1. zincblende indium antimonide [F-43m]: r²SCAN+rVV10 bulk modulus B 46 GPa; vs experiment: bulk modulus = 48.31 GPa
2. NbSiSb [P4/nmm]: GGA-PBEsol shear modulus of elasticity 110 GPa, Young's modulus (Y) 264 GPa
3. CdBe4Te5 [I-4m2]: HSE N_v*K* for holes (HSE06) 0.8, m_h* in the lightest direction (HSE06) 0.41 mₑ, maximum effective mass of holes over all directions with the HSE06 hybrid functional 0.58 mₑ, smallest HSE06-calculated vertical energy distance from the hole band to the next band near the VB edge 0.09 eV, assured hole complexity factor calculated with the HSE06 hybrid functional 0.8, assured m*_DOS,h (HSE06) 0.39 mₑ
4. gadolinium ditelluride (GdTe2) [P4/nmm], (211) facet: r²SCAN workfunction 4.96 eV
5. Lu2Mn2Si2C [C2/m]: r²SCAN formation energy from the elements -0.64 eV per atom
6. CaCu6Ga6 [Immm]: r²SCAN cell volume per atom 14.4 Å³ per atom
7. BiSb3S6 [R3m]: r²SCAN+rVV10 cell volume per atom 24.8 Å³ per atom
8. W31Sn [Fm-3m]: r²SCAN density ρ 18.86 g/cm³, decomposition energy (negative if stable) 52 meV atom⁻¹, cohesive energy 7.77 eV per atom, Fermi-level density of states 0.34 per eV per atom